Calculated properties

Mg₃Si₂, (100)-oriented film, about 8 Å thick, with Zn for the outermost Mg
functional: TM
work function: 3.84 eV

Nb₅Al (C2/m, #12), point defect Cd_{Al}, 1 in 4
functional: r2SCAN meta-GGA
density of states within about 0.4 eV of the Fermi level: 0.898 states/eV per atom

AuSn (Pnma, #62), (100) facet, 4.3 Å film
functional: DFT-LDA
density of states within about 0.2 eV of the Fermi level: 0.509 states/eV per atom

α-SnO (P4/nmm), sheet, 2 layers
functional: rev-vdW-DF2
ionization potential: 4.77 eV
expt.: SnO (P4/nmm): ionisation energy = 4.65 eV (film, p-type, measured in air, photoelectron spectroscopy in air)

LiCd2GaSeS3 (Cm)
functional: r2SCAN-L
energy of mixing from LiCd2GaS4 and LiCd2GaSe4 in the I-42m structure: 3.855 meV/atom

SrAg₄Zn (P6̄m2, #187), point defect Cu_{Ag} (8-fold site), 1 in 24
functional: DFT (PBEsol)
substitution energy: 0.26 eV

SrCaZnPAs (Cmc2₁, #36)
functional: BEEF-vdW
calculated widest gap near the Fermi level: 0.915 eV
calculated gap between filled and empty levels: 0.915 eV

BaCu₄O₄ (P4/nbm, #125), point defect Rb_{Ba}, 1 in 4
functional: r2SCAN meta-GGA
lattice constant a: 6.506 Å
lattice constant c: 6.475 Å
mean distance from the doped site to its 8 nearest neighbours: 2.966 Å
change in volume per atom: 2.797 %

Pd8Au3, (100) film, about 8 Å thick ({510} on the underlying cubic axes)
functional: OFR2
work function: 4.97 eV

K2Mn3S4 (P2/c), neutral S vacancy (site 2 of 2), 36-atom cell
functional: r2SCAN meta-GGA
remark: not the ground state
net spin moment of the cell: 60 μB
largest spin moment on one atom: 4.475 μB

In₆GaAs₂Sb₅ (Cm, #8), neutral point defect Vac_{As} (next to 3 Ga and 1 In), 42-atom cell
functional: r2SCAN meta-GGA
calculated gap between filled and empty levels: 0.000 eV

Sr2ScNbO6 (P21/c), (010) surface, 5.7 Å film
functional: rev-vdW-DF2
electron affinity: 2.00 eV

titanite-type CaGe2O5 (C2/c), Ta substituting for Ge (6-fold site), 1 in 8
functional: HSE06 hybrid DFT
calculated widest gap near the Fermi level: 4.424 eV
calculated gap between filled and empty levels: 0.000 eV

Zr2VCN2 (P3m1), neutral N vacancy (next to 6 Zr), 24-atom cell
functional: DFT-LDA
density of states within about 0.4 eV of the Fermi level: 0.479 states/eV per atom
net spin moment of the cell: 0.000 μB
largest spin moment on one atom: 0.000 μB

tungsten trisulfide (WS₃) (P4/nmm, #129)
functional: HSE06 hybrid DFT
formation energy: 0.00 eV per atom

MgZn₃SSe₃ (P3m1, #156), neutral point defect Vac_{Zn} (next to 4 Se), 32-atom cell, from the pure elements
functional: SCAN+rVV10
remark: doubtful: it includes the strain energy of another functional's geometry
formation energy: 3.77 eV